Simulation summary

Crystal & Symmetry & Case & Method & Remark & Result \\
\hline
MnFeCo2Ni4 & P4mm & neutral Fe vacancy, 32-atom cell & PBEsol & - & average outward relaxation of the first-neighbor shell around the defect -0.035 Å; maximum host-atom displacement 0.053 Å \\
TiMoS3Se & R3m & neutral molybdenum monovacancy, 24-atom supercell, referenced to the pure elements & r2SCAN+D3(BJ) & doubtful: it includes the strain energy of another functional's geometry & ΔEf 5.8 eV \\
Ag5Se4 & I4/m & (001) surface, 8.6 Å film & vdW-DF-C09 & doubtful & electronic DOS in a window of about ±0.2 eV centered on the Fermi energy 0.391 states/eV per atom \\
V3Mo2Rh & P4/mmm & (101) facet, thickness t = 11.5 Å & HISS & doubtful: it includes the strain energy of another functional's geometry & surface energy γ 3.1 J m-2 \\
YGe & I41/amd & (001) surface, 10.6 Å film & HSE06 & - & electronic DOS in a window of about ±0.2 eV centered on the Fermi energy 0.604 states/eV per atom \\
InAl5Sb6 & Pm & substitutional titanium on the aluminum site (site 3 of 5), substituted fraction x = 1/10 & r²SCAN & - & a-axis length 7.655 Å; cell length b 4.436 Å; lattice parameter c 10.81 Å; ⟨dNN⟩ (dopant site, 4-fold coordination) 2.737 Å; ΔV/V (per-atom volumes) 0.879 % \\
SrPt2CuSi2 & P-3m1 & - & MACE-MPA-0 (machine-learned potential) & - & Voigt–Reuss–Hill shear modulus 23.38 GPa; Young's modulus (Voigt–Reuss–Hill average) 65.05 GPa; elastic tensor component C11 180.2 GPa; elastic tensor component C12 114.3 GPa; elastic tensor component C13 53.69 GPa; elastic tensor component C33 129.3 GPa \\
SrHOI & P6_3mc & (11-20) facet, thickness t = 8.4 Å & HSE06 & - & electron affinity 1.7 eV \\
ScInAl & - & thin (11-20)-oriented layer, roughly 14 Å in thickness, outermost Al sites occupied by Mg & HSE06 & - & electronic DOS in a window of about ±0.2 eV centered on the Fermi energy 0.400 states/eV per atom \\
RhCu2 & P-3m1 & substitutional iron on the rhodium site, substituted fraction x = 1/9 & rev-vdW-DF2 & doubtful: it includes the strain energy of another functional's geometry & substitution energy -0.1 eV \\
Sc5HfN4 & C2/m & - & PBEsol & - & V/N 14 A^3/atom \\
Mg3Zn3S4Se2 & P3m1 & substitutional aluminum on the zinc site (site 2 of 3), substituted fraction x = 1/12 & HSE06 & - & computed widest DOS gap near the Fermi level EF 2.626 eV; computed highest occupied to lowest unoccupied eigenvalue gap 0.000 eV \\
W2SSeTe2 & P3m1 & substitutional antimony on the tellurium site (site 1 of 2), dopant: Sb, 25% & LDA & doubtful & total spin moment ms of the cell 0.000 Bohr magnetons; maximum local spin moment 0.000 Bohr magnetons \\
Chevrel-phase Mo3Te4 & - & substitutional tantalum on the molybdenum site, substituted fraction x = 1/12 & HSE06 & - & computed highest occupied to lowest unoccupied eigenvalue gap 0.000 eV \\
stibnite antimony trisulfide & Pnma & - & r2SCAN+D3(BJ) & - & electron band mass 0.41 m0 \\
Cu3Al4 & R-3m & (11-20) facet, thickness t = 7.0 Å & PBEsol & - & work function 4.4 eV \\
SrPdSb & - & thin (11-20)-oriented layer, thickness: approx. 9 Å, indexing: ordered cell, substitution: As for outermost Sb & HSE06 & - & electronic DOS in a window of about ±0.2 eV centered on the Fermi energy 0.629 states/eV per atom \\
La5SnTe4 & I4/m & (110) facet, thickness t = 14.4 Å & mBEEF & - & electronic DOS in a window of about ±0.2 eV centered on the Fermi energy 0.614 states/eV per atom \\
Heusler Co2MnGa & Fm-3m & (110) surface, 4.0 Å film & PBEsol & - & work function 4.7 eV \\
Ca3Ni4Cu4 & I-42m & - & BLYP & - & electronic DOS in a window of about ±0.4 eV centered on the Fermi energy 0.634 states/eV per atom \\
Mn2Fe5Co & I4mm & (100) facet, thickness t = 5.9 Å & PBEsol & - & net magnetization 2.0 μ_B/atom \\
Y3Ag3Ga8 & C2/m & substitutional titanium on the yttrium site (17-fold site), substituted fraction x = 1/6 & r²SCAN & - & a-axis length 13.48 Å; cell length b 9.515 Å; lattice parameter c 4.241 Å; ⟨dNN⟩ (dopant site, 17-fold coordination) 3.208 Å; ΔV/V (per-atom volumes) -1.799 % \\
Sc4Ga3Ge & Pmm2 & substitutional silicon on the gallium site (site 1 of 3), substituted fraction x = 1/12 & PET-OMAD-S (machine-learned potential) & - & substitution energy -0.6 eV \\
LaAu2Ge2 & I4/mmm & substitutional cadmium on the gold site, substituted fraction x = 1/10 & r²SCAN & - & a-axis length 4.463 Å; lattice parameter c 10.59 Å; ⟨dNN⟩ (dopant site, 4-fold coordination) 2.729 Å; ΔV/V (per-atom volumes) 0.805 % \\